Q: What does HSE06 give for the Σ83 (119)[1-10] symmetric tilt grain boundary in diamond-cubic C (remark: not checked against measurements; a lower structure may exist; may not be converged)?
A: The work of separation is 7.46 J/m².

Task: estimate the PBEsol result for the symmetric [1-10] tilt grain boundary on the (332) plane in beta-tin (remark: not checked against measurements).
Answer: work of separation 1.01 J/m²

Q: What does RPBE give for the Σ25 (534)/[11-2] symmetric tilt boundary in a bcc W bicrystal (remark: not checked against measurements)?
A: The work of separation is 4.57 J/m².

Task: estimate the RPBE result for the (32-52) twin boundary in hcp Ru (remark: not checked against measurements).
Answer: work of separation 4.26 J/m²

Q: What does RPBE give for the Σ19 (331)[1-10] symmetric tilt grain boundary in fluorite CoSi2 (remark: not checked against measurements; may include another fault beside the boundary; a lower structure may exist)?
A: The work of separation is 2.23 J/m².

Q: What does r2SCAN give for the Σ29 (520)[001] symmetric tilt grain boundary in CsCl-type NiAl (remark: not checked against measurements)?
A: The work of separation is 3.28 J/m².

Task: estimate the RPBE result for the (101)[010] symmetric tilt grain boundary in C11b MoSi2 (remark: not checked against measurements; the cut leaves faces that lie above the crystal's plain ones).
Answer: work of separation 4.22 J/m²

Q: What does RPBE give for the [1-10] symmetric tilt Σ51(551) GB in face-centred cubic Ir (remark: not checked against measurements; the cut leaves faces that lie above the crystal's plain ones)?
A: The work of separation is 4.32 J/m².

Task: estimate the RPBE result for the Σ59 (3 3 10)[1-10] symmetric tilt grain boundary in bcc Mo (remark: not checked against measurements).
Answer: work of separation 3.85 J/m²

Task: estimate the r2SCAN result for the CsCl-type RuAl(110)/28.6 O atoms per nm²/CsCl-type RuAl(110) junction (stack given from the bottom upwards, close-packed rows aligned) (remark: this method missed its lab check; an idealized interface; the parted faces rebuild; a lower structure may exist).
Answer: work of separation (at the weakest cut) 2.25 J/m²

Q: What does PBEsol give for the fcc Rh(111)/C/fcc Rh(111) junction with 7.1 C atoms per nm² (stack order from bottom to top, close-packed directions parallel, twin-related electrodes) (remark: the same calculation in r2SCAN missed its lab check; an idealized interface)?
A: The work of separation (at the weakest cut) is 4.25 J/m².

Task: estimate the r2SCAN result for the Σ9 (111)/(-1-15)[1-10] asymmetric tilt grain boundary in L12 Al3Sc (remark: not checked against measurements).
Answer: work of separation 2.02 J/m²

Q: What does RPBE give for the Σ73 (981)[-111] symmetric tilt grain boundary in fcc Al (remark: not checked against measurements; a lower structure may exist; the work of separation may be too high; may not be converged; may depend on the cell's size)?
A: The work of separation is 1.52 J/m².

Q: What does PBEsol give for the Σ9(5 5 11)/(1 1 13)[1-10] asymmetric tilt grain boundary of fcc copper (remark: not checked against measurements; may depend on the cell's size)?
A: The work of separation is 3.15 J/m².

Task: estimate the PBEsol result for the Σ37 (610)[001] symmetric tilt grain boundary in diamond-cubic Ge (remark: not checked against measurements; may depend on the cell's size).
Answer: work of separation 1.61 J/m²

Q: What does PBEsol give for the Σ41 (443)[1-10] symmetric tilt grain boundary in bcc Ta (remark: not checked against measurements; may depend on the cell's size)?
A: The work of separation is 4.48 J/m².

Task: estimate the r2SCAN result for the (11-24)[1-100] symmetric tilt grain boundary in hcp Hf (remark: not checked against measurements; a lower structure may exist; the work of separation may be too high; may not be converged; may depend on the cell's size; the boundary is a wide layer).
Answer: work of separation 3.84 J/m²

Task: estimate the HSE06 result for the Σ11 (441)/(-2-25)[1-10] asymmetric tilt grain boundary in rock-salt MgO (remark: not checked against measurements).
Answer: work of separation 2.24 J/m²

Q: What does r2SCAN give for the Σ31 (651)[-111] symmetric tilt grain boundary in diamond-cubic Si (remark: not checked against measurements; may depend on the cell's size)?
A: The work of separation is 2.80 J/m².

Task: estimate the PBEsol result for the (114)[1-10] symmetric tilt boundary of C11b-WSi2 (remark: not checked against measurements).
Answer: work of separation 3.98 J/m²

Q: What does RPBE give for the (31-44) twin boundary in WC-type TaN (remark: not checked against measurements; a lower structure may exist; the cut leaves faces that lie above the crystal's plain ones)?
A: The work of separation is 3.16 J/m².

Task: estimate the RPBE result for the θ-CuAl2(110)/F (8.2 nm⁻²)/θ-CuAl2(110) junction with Al termination below and Al2 termination above (stack given from the bottom upwards, close-packed rows aligned) (remark: the same calculation in r2SCAN missed its lab check; an idealized interface).
Answer: work of separation (at the weakest cut) 0.23 J/m²

Task: estimate the PBEsol result for the (21-31) twin boundary in hcp Re (remark: not checked against measurements).
Answer: work of separation 5.72 J/m²